Calculated properties

1. Ti7C3N4 [R-3m], Zr substituting for Ti (site 2 of 4), 14.3% Zr: PBEsol density of states within about 0.4 eV of the Fermi level 0.317 states/eV per atom
2. monoclinic Se2Te3Y6 [C2/m]: HSE06 density of states within about 0.4 eV of the Fermi level 0.479 states/eV per atom
3. NTi: r²SCAN density of states within about 0.4 eV of the Fermi level 0.411 states/eV per atom
4. Ir, Ge at a substitutional site, 1 in 27: vdW-DF-cx density of states within about 0.4 eV of the Fermi level 0.941 states/eV per atom